First-principles data

| crystal | case | functional | remark | result |
|---|---|---|---|---|
| disordered RuO2/Ru(0001) with 3.8 OH nm⁻², a stand-in for ruthenium's native oxide | reaction [C2H3O2]* + HfCl4 → Cl* + [C2H3O2]HfCl3* at a full inhibitor layer of acetic acid (bound by AcOH + OH* → C2H3O2* + H2O; 3.8 per nm²), 1.57 nm² periodic slab, gas held at 10 Pa | transition-state theory on r2SCAN+rVV10 | not checked against measurements; from a constrained structure, not a true saddle; one patch of a glass that a learned potential made; with estimated vibrations | log10 of the pre-exponential factor for the reaction from the adsorbed state in s⁻¹ at 250 °C 13.1; log10 k_fwd (k_fwd in s⁻¹, adsorbed reactant) at 250 °C -4.8 |
| surface reaction acac(ads) → CH3C(O)CC(CH3)O(ads) + H(ads) on Ir(211) | acac: acetylacetonate | rev-vdW-DF2 | - | C–H distance in the transition state, breaking bond 1.49 angstrom; abs(ν_imag) at the TS, rigid slab 725 1/cm; Bader charge on the adsorbate in the transition state (net) -0.49 e; zero-point vibrational energy correction to the forward reaction barrier -0.11 eV |
| Al/Ir-terminated IrAl(110) with one Ir atom 0.3 Å below the surface replaced by Zr | - | BEEF-vdW on rescaled rev-vdW-DF2 geometries | the same calculation in rev-vdW-DF2 missed its lab check on pure metals | Zr-for-Ir substitution energy vs. solid zirconium and iridium 0.32 eV; E_seg (vs. equivalent site 4.4 Å deep, negative when this site is preferred) -1.87 eV |
| gaseous SiH3(Me-amd) | name: (N,N'-dimethylacetamidinato)silane | ωB97X-D3(BJ) | - | shortest center-to-ligand Si-H distance 1.481 angstrom; center-to-ligand d_max(Si–H) 1.495 angstrom; shortest center-to-ligand Si-N distance 1.760 angstrom; center-to-ligand d_max(Si–N) 2.598 angstrom; minimum H-Si-H angle 107 degrees; max. bond angle H-Si-H 111 degrees |
| the reaction SiH2Cl2* → SiH2Cl* + Cl* on Ni/Si-terminated NiSi(111) | - | harmonic transition-state theory on RPBE//rev-vdW-DF2 | the saddle is mainly another motion than the bond's breaking; further bonds break past the saddle | log10 of the reverse rate coefficient in s⁻¹ per surface site at 300 °C, for unit coverages of the reacting species -2.6; log10 of the reactive sticking coefficient at 300 °C -10.2 |
| TiBr4* decomposition to TiBr3* + Br* on the Si termination of C49-TiSi2(021) in the a < c < b cell setting | - | harmonic transition-state theory on RPBE//rev-vdW-DF2 | DFT didn't follow the whole path; the reactant is unbound in this method, so this means little | log10 of the rate constant of the forward reaction in s⁻¹ at 200 °C 9.1; log10 of the rate constant of the forward reaction in s⁻¹ at 300 °C 9.6; log10 of the rate constant of the forward reaction in s⁻¹ at 400 °C 10.0 |
| bare m-ZrO2(-111) with adsorbed Si2Cl6 | adsorbed as the whole molecule, 0.75 per square nanometre | RPBE-D3//r2SCAN+rVV10 | not checked against measurements; at best metastable, as a reacted form is lower in r2SCAN+rVV10 | adsorbate binding energy Eb (more negative = stronger binding) -1.31 eV |
| one Cr atom on free-standing monolayer 1H-MoTe2 with one Te vacancy in the upper face | - | rev-vdW-DF2 on r2SCAN+rVV10 geometries | not checked against measurements; from below, a trap on the path costs more to leave | Ea for penetration of the sheet from above, from the landing site 2.65 eV; penetration barrier from below, relative to the landing site 0.80 eV |